{"compound": "rhombohedral Nb2TaLiNa2O6", "space_group": "R3m, #160", "method": "DFT-HSE06", "calculated electronic band gap [eV]": 0.21}
{"compound": "CaTiTa3V2Co2Ru4Sb7", "space_group": "P1", "method": "DFT-r2SCAN", "calculated electronic band gap [eV]": 0.30}
{"compound": "Al4AsP3", "space_group": "P63mc", "method": "DFT-HSE06", "calculated electronic band gap [eV]": 2.45}
{"compound": "tetragonal Ga2ZnSiSb4", "space_group": "I-42m, #121", "method": "DFT-HSE06", "calculated electronic band gap [eV]": 1.01}
{"compound": "tetragonal CdCsBr2Cl", "space_group": "P4/mmm, #123", "method": "DFT-r2SCAN", "calculated electronic band gap [eV]": 1.67}
{"compound": "orthorhombic ReK2N3", "space_group": "Cmcm, #63", "method": "DFT-HSE06", "calculated electronic band gap [eV]": 1.41}
{"compound": "triclinic Sn2B3N3F4", "space_group": "P1, #1", "method": "DFT-HSE06", "calculated electronic band gap [eV]": 4.69}
{"compound": "tetragonal stannous fluoroborate", "space_group": "I4/m, #87", "method": "HSE06+D3", "calculated electronic band gap [eV]": 7.30}